Simulation summary

SevenNet-0+D3(BJ) (machine-learned potential) predicts that RbNaCdSe2 (space group I-4m2, #119) has a bulk modulus B of 23 GPa.

PET-OMAD-S (machine-learned potential) gives MgBe3Se3Te (space group Pmm2) a bulk modulus B of 63 GPa.